First-principles data

compound; space group; functional; result
Tl2SeBr6; I4/m, #87; r2SCAN+rVV10; "mean atoms-in-molecules (AIM) basin volume for Tl 31.1 Å³; mean atoms-in-molecules (AIM) basin volume for Se 15.5 Å³; mean atoms-in-molecules (AIM) basin volume for Br 32.5 Å³"
NpYLiS4; Imma, #74; r2SCAN+rVV10; "mean atoms-in-molecules (AIM) basin volume for Li 4.2 Å³; mean atoms-in-molecules (AIM) basin volume for Y 14.3 Å³; mean atoms-in-molecules (AIM) basin volume for Np 19.0 Å³; mean atoms-in-molecules (AIM) basin volume for S 34.0 Å³"
Cu4YCa; Immm, #71; r²SCAN; "mean atoms-in-molecules (AIM) basin volume for Ca 13.7 Å³; mean atoms-in-molecules (AIM) basin volume for Y 16.3 Å³; mean atoms-in-molecules (AIM) basin volume for Cu 20.6 Å³"
Sc4Sb2PSe; P2/m; r²SCAN; "mean atoms-in-molecules (AIM) basin volume for Sc 11.6 Å³; mean atoms-in-molecules (AIM) basin volume for Sb 36.1 Å³; mean atoms-in-molecules (AIM) basin volume for P 29.9 Å³; mean atoms-in-molecules (AIM) basin volume for Se 30.1 Å³"
Ga4Rh5Sc; P4/mmm, #123; r²SCAN; "mean atoms-in-molecules (AIM) basin volume for Sc 9.6 Å³; mean atoms-in-molecules (AIM) basin volume for Rh 17.4 Å³; mean atoms-in-molecules (AIM) basin volume for Ga 11.1 Å³"
CaAuGa4; Cmcm; r²SCAN; "mean atoms-in-molecules (AIM) basin volume for Ca 13.7 Å³; mean atoms-in-molecules (AIM) basin volume for Au 24.6 Å³; mean atoms-in-molecules (AIM) basin volume for Ga 19.2 Å³"
LaMg5; Cmmm; r²SCAN; "mean atoms-in-molecules (AIM) basin volume for La 31.8 Å³; mean atoms-in-molecules (AIM) basin volume for Mg 24.6 Å³"
HfPtGa; P-62m; r²SCAN; "mean atoms-in-molecules (AIM) basin volume for Hf 13.3 Å³; mean atoms-in-molecules (AIM) basin volume for Pt 23.8 Å³; mean atoms-in-molecules (AIM) basin volume for Ga 14.6 Å³"
Zr2Ti3Co2; C2/m; r²SCAN; "mean atoms-in-molecules (AIM) basin volume for Zr 17.3 Å³; mean atoms-in-molecules (AIM) basin volume for Ti 13.5 Å³; mean atoms-in-molecules (AIM) basin volume for Co 20.8 Å³"
Ag3PdSr3; C2/m, #12; r²SCAN; "mean atoms-in-molecules (AIM) basin volume for Sr 22.0 Å³; mean atoms-in-molecules (AIM) basin volume for Pd 30.3 Å³; mean atoms-in-molecules (AIM) basin volume for Ag 35.0 Å³"
K2ReOCl5 (potassium oxopentachlororhenate(V)); Pnma, #62; r2SCAN+rVV10; "mean atoms-in-molecules (AIM) basin volume for K 20.5 Å³; mean atoms-in-molecules (AIM) basin volume for Re 12.5 Å³; mean atoms-in-molecules (AIM) basin volume for O 16.7 Å³; mean atoms-in-molecules (AIM) basin volume for Cl 28.8 Å³"
UAlNa2S5; Cmc21, #36; r²SCAN; "mean atoms-in-molecules (AIM) basin volume for Na 10.3 Å³; mean atoms-in-molecules (AIM) basin volume for Al 5.5 Å³; mean atoms-in-molecules (AIM) basin volume for U 18.5 Å³; mean atoms-in-molecules (AIM) basin volume for S 34.5 Å³"